| crystal | case | functional | remark | quadrupole coupling C_Q of ¹⁷O [MHz] |
|---|---|---|---|---|
| amorphous InGaZnO4 cooled from the melt at 270 K/ps | O atom (bonded to 2 Ga; 2.50 Å from the defect) at interstitial H (charge -1; as H on metal; nearest metals In at 1.8 Å, In at 2.8 Å, Zn at 3.1 Å, Ga at 3.1 Å and Zn at 3.3 Å) | LAK on r2SCAN geometries | such values missed their lab check; a learned potential made the glass; usually not the lowest form at this charge; the sign means little, as η is near 1 | -4.85 |